DFT results

At the LAK on r2SCAN geometries level, MgZnO2 (Pmc21) with Zr on 6.25% of the Mg sites (1.3×10²¹ cm⁻³) (ordered alloy, periodic array of neutral dopants, at the undoped r2SCAN lattice, no spin-orbit coupling) (remark: not checked against measurements) shows a mean energy of the second-lowest Zr d level in the conduction band (above the valence band edge) of 5.94 eV, a bottom of the second-lowest Zr d level in the conduction band (above the valence band edge) of 5.61 eV, a top of the second-lowest Zr d level in the conduction band (above the valence band edge) of 6.63 eV, a filling of the second-lowest Zr d level in the conduction band of 0.0 % and a share on Zr of the second-lowest Zr d level in the conduction band of 43 %.